Formula, Case, Theory, Remark, Result
reaction Mo(C6H6)2* → Mo(cyclo[CCHCHCHCHCH])(C6H6)* + H* on Mo(110) precovered with 9.1 NH per nm², cell cross-section 1.75 nm^2, harmonic transition-state theory on optB88-vdW//rev-vdW-DF2, "the same calculation in rev-vdW-DF2 missed its lab check on clean surfaces' barriers; the barrier may be too high, as the path starts above the reactants' lowest state; the layer rearranges into a higher form than its reference, and a lower one may exist; any barrier to entering the layer is left out; may be too fast, as any rise to the separated fragments isn't counted", "log10 of the reactive sticking probability at 300 °C, assuming no blocking by the layer -0.1"
the reaction Al(CH3)2(Cp)* → Al(CH3)(Cp)* + CH3* on Al-terminated θ-CuAl2(001), -, harmonic transition-state theory on RPBE//rev-vdW-DF2, -, log10 of the reactive sticking coefficient at 300 °C -10.6
reaction Ir(EtCp)(chd)* → Ir(cyclo[C(CHCH3)CHCHCHCH])(chd)* + H* on Ir(111) precovered with 1.2 (EtCp) per nm², "1.61 nm² cell, chd: 1,3-cyclohexadiene", harmonic transition-state theory on optB88-vdW//rev-vdW-DF2, "the same calculation in rev-vdW-DF2 missed its lab check on clean surfaces' barriers; any barrier to entering the layer is left out; may be too fast, as any rise to the separated fragments isn't counted", "log10 of the reactive sticking probability at 300 °C, assuming no blocking by the layer -1.2"
reaction Rh(cod)(Cp)* → Rh(cod)* + (Cp)* on Rh(111) precovered with 5.1 O per nm², "1.57 nm² cell, cod: 1,5-cyclooctadiene", harmonic transition-state theory on r2SCAN+rVV10//rev-vdW-DF2, "the same calculation in rev-vdW-DF2 missed its lab check on clean surfaces' barriers; any barrier to entering the layer is left out; the saddle is mainly another motion than the bond's breaking; the slab's lower magnetic state isn't used; may be too fast, as any rise to the separated fragments isn't counted", "log10 of the reactive sticking probability at 300 °C, assuming no blocking by the layer 0.0"
elementary step BH2F* + * → BHF* + H* on Ru(0001), -, harmonic transition-state theory on r2SCAN+rVV10//rev-vdW-DF2, the same calculation in rev-vdW-DF2 missed its lab check on barriers; a reactant or product has no intact minimum, log10 of the reactive sticking coefficient at 300 °C 0.0